First-principles data

Task: estimate the RPBE//r2SCAN+rVV10 result for the etch step (*O)3Si(SH) + HF(g) + H2O(g) → (*O)2SiF(SH) + *OH + H2O(g) (HF breaking the Si-O back bond, with H2O as the proton's relay) on (101) surface of α-cristobalite SiO2 with a single-silanol density of 4.9 nm⁻² (1.63 nm² cell) (remark: not checked against measurements; a better way to the gas may need less).
Answer: desorption energy of the gaseous product 0.22 eV